First-principles data

formula	space group	system	method	remark	result
MgZn4Se3Te2	#160	+1% (0001) biaxial strain	r2SCAN+rVV10	-	ΔE vs. the undeformed cell 1.714 meV per atom; mean biaxial stress (tension positive) 1.056 GPa
akimotoite (MgSiO3)	#148	+3% uniaxial strain parallel to [0001]	SOGGA	-	ΔE vs. the undeformed cell 7.540 meV per atom; axial stress under uniaxial loading (tensile positive) 9.446 GPa
Ba2AuSb	Fm-3m	+4.5% biaxial strain in the (001) plane	PET-OMat-S+D3(BJ) (machine-learned potential)	-	ΔE vs. the undeformed cell 29.64 meV per atom; mean biaxial stress (tension positive) 2.958 GPa
InGaAl2Sb2As2	#8	+3.6% uniaxial strain parallel to [010]	PET-MAD-S 1.6 (machine-learned potential)	-	ΔE vs. the undeformed cell 7.937 meV per atom; axial stress under uniaxial loading (tensile positive) 2.616 GPa
PbSnTe2	R3m	+2.4% uniaxial strain along [1-100], other dimensions held	r2SCAN+rVV10	-	ΔE vs. the undeformed cell 3.285 meV per atom; axial stress under uniaxial loading (tensile positive) 1.268 GPa
InGaO3	#161	under biaxial strain of +1.5% in the (0001) plane, other dimensions fixed	PET-MAD-S 1.6 (machine-learned potential)	-	ΔE vs. the undeformed cell 7.388 meV per atom; mean biaxial stress (tension positive) 6.988 GPa
Mg3Zn2Te5	#119	+0.75% uniaxial strain parallel to [001]	PET-OMAD-S (machine-learned potential)	-	ΔE vs. the undeformed cell 0.148 meV per atom; axial stress under uniaxial loading (tensile positive) 0.209 GPa
rock-salt SnSe	#225	under uniaxial strain of -4.5% in the [111] direction, other dimensions fixed	PET-OMat-S (machine-learned potential)	-	ΔE vs. the undeformed cell 11.07 meV per atom; axial stress under uniaxial loading (tensile positive) -2.901 GPa
ScInS2	R3m	-3.6% biaxial strain in the (0001) plane, other dimensions held	r2SCAN meta-GGA	-	ΔE vs. the undeformed cell 24.73 meV per atom; mean biaxial stress (tension positive) -5.046 GPa
Sr2CdO3	#44	+2.4% (001) biaxial strain	r2SCAN meta-GGA	-	ΔE vs. the undeformed cell 10.42 meV per atom; mean biaxial stress (tension positive) 4.284 GPa
Y3Ru2Au	P4/mmm	+3% uniaxial strain along [100]	DFT (PBEsol)	doubtful	ΔE vs. the undeformed cell 7.010 meV per atom
Be2SnSiP4	#82	+1% (001) biaxial strain	r2SCAN meta-GGA	-	ΔE vs. the undeformed cell 1.858 meV per atom; mean biaxial stress (tension positive) 1.601 GPa
stannite-type Cu2HgSnS4	-	-0.75% (001) biaxial strain	MACE-MPA-0 (machine-learned potential)	-	ΔE vs. the undeformed cell 0.451 meV per atom; mean biaxial stress (tension positive) -0.442 GPa
Al2AsSb	I-42d	+1.2% biaxial strain in the (001) plane	DFT (PBEsol)	-	ΔE vs. the undeformed cell 2.021 meV per atom; mean biaxial stress (tension positive) 1.054 GPa
SnGeO4	#47	under uniaxial strain of +4.5% in the [100] direction, other dimensions fixed	rigid-ion Morse (force field)	-	ΔE vs. the undeformed cell 28.54 meV per atom; axial stress under uniaxial loading (tensile positive) 17.97 GPa
In2AlAsSb2	P3m1	+1% biaxial strain in the (0001) plane	r2SCAN meta-GGA	-	ΔE vs. the undeformed cell 2.024 meV per atom; mean biaxial stress (tension positive) 1.030 GPa